DFT results

| compound | symmetry | case | theory | result |
|---|---|---|---|---|
| disodium hydrogen phosphate (Na2HPO4) | No. 4 | +1% axial strain along [010] at fixed cross-section | r2SCAN | mean nearest-neighbour (NN) spacing 1.592 angstrom; minimum distance from Na to its nearest neighbors 2.279 angstrom; distance from sodium to the furthest atom in its first coordination sphere 2.780 angstrom |
| Al4Bi2O9 | No. 55 | under +2.25% shear between [001] and [010] | PBEsol | mean nearest-neighbour (NN) spacing 1.857 angstrom; minimum distance from O to its nearest neighbors 1.746 angstrom; distance from oxygen to the furthest atom in its first coordination sphere 2.166 angstrom |
| Mo5WN6 | No. 12 | under +2.25% shear between [100] and [001] | PBE | mean nearest-neighbour (NN) spacing 2.158 angstrom; minimum distance from Mo to its nearest neighbors 2.150 angstrom; distance from molybdenum to the furthest atom in its first coordination sphere 2.213 angstrom |
| ordered PbS0.2Se0.4Te0.4 | No. 44 | lattice parameters set to Sn5SSe2Te2 values | PBEsol | mean nearest-neighbour (NN) spacing 2.969 angstrom; mean distance d_avg of the 6 nearest atoms from the Pb site 3.030 angstrom |
| Al4ScBN6 | No. 156 | lattice parameters set to GaAl4BN6 values | PBE | mean nearest-neighbour (NN) spacing 1.814 angstrom; mean distance d_avg of the 4 nearest atoms from the Sc site 2.010 angstrom |
| PbCdSSe | No. 25 | lattice parameters set to CdHgSSe values | r2SCAN | mean nearest-neighbour (NN) spacing 2.530 angstrom; mean distance d_avg of the 4 nearest atoms from the Pb site 2.748 angstrom |
| GeSi3O8 | C2 | +1.6% biaxial strain in the (001) plane, other dimensions held | LDA | mean nearest-neighbour (NN) spacing 1.623 angstrom; minimum distance from Si to its nearest neighbors 1.609 angstrom; distance from silicon to the furthest atom in its first coordination sphere 1.619 angstrom |
| Al2TiLuO6 | No. 123 | lattice parameters set to LuYAl2O6 values | PBEsol | mean nearest-neighbour (NN) spacing 1.977 angstrom; mean distance d_avg of the 12 nearest atoms from the Ti site 2.581 angstrom |
| YScO3 | R-3c | on the lattice of BiScO3 | r2SCAN | mean nearest-neighbour (NN) spacing 2.139 angstrom; mean distance d_avg of the 3 nearest atoms from the Y site 2.210 angstrom |
| TiCrAgS4 | No. 10 | lattice parameters set to AgCrHfS4 values | PBEsol | mean nearest-neighbour (NN) spacing 2.453 angstrom; mean distance d_avg of the 6 nearest atoms from the Ti site 2.444 angstrom |
| Al2LuLaO6 | No. 123 | lattice parameters set to LaScAl2O6 values | PBE | mean nearest-neighbour (NN) spacing 2.002 angstrom; mean distance d_avg of the 12 nearest atoms from the Lu site 2.601 angstrom |
| Al3Ga3P2As4 | No. 156 | under +2.25% shear between [1-100] and [0001] | PBEsol | mean nearest-neighbour (NN) spacing 2.404 angstrom; minimum distance from Ga to its nearest neighbors 2.369 angstrom; distance from gallium to the furthest atom in its first coordination sphere 2.454 angstrom |
| SnSi4C5 | R3m | +2% biaxial strain in the (10-10) plane, other dimensions held | LDA | mean nearest-neighbour (NN) spacing 1.918 angstrom; minimum distance from Sn to its nearest neighbors 2.062 angstrom; distance from tin to the furthest atom in its first coordination sphere 2.226 angstrom |
| PtSSe | - | sheet, +2.4% biaxial strain in its plane | PBEsol | mean nearest-neighbour (NN) spacing 2.431 angstrom; thickness t measured between outermost atomic centres 2.593 angstrom; minimum distance from Se to its nearest neighbors 2.495 angstrom; distance from selenium to the furthest atom in its first coordination sphere 2.529 angstrom |
| NbScBa2O6 | No. 123 | +1% axial strain along [110] at fixed cross-section | r2SCAN | mean nearest-neighbour (NN) spacing 2.179 angstrom; minimum distance from Nb to its nearest neighbors 1.938 angstrom; distance from niobium to the furthest atom in its first coordination sphere 2.068 angstrom |
| Rh3O4 | No. 227 | lattice parameters set to Co3O4 values | PBEsol | mean nearest-neighbour (NN) spacing 1.886 angstrom; avg. 1NN shell distance (Rh site) 1.903 angstrom |